DFT results

Task: estimate the r²SCAN+rVV10 result for CF₂(ads) on clean Nb(110) (molecularly adsorbed at 0.81 per nm²) (remark: at best metastable, as a reacted form is lower in r2SCAN+rVV10).
Answer: shortest bond from adsorbate C to surface Nb 2.13 Å, shortest bond from adsorbate F to surface Nb 2.35 Å and largest change in C-F bond length on adsorption 0.125 Å